[r2SCAN+D3(BJ)] cuprous telluride [P4/nmm, #129]: mean atomic volume = 16.8 Å³/atom
[HSE06] Cs2YScSe4 [P-3m1]: mean atomic volume = 30.8 Å³/atom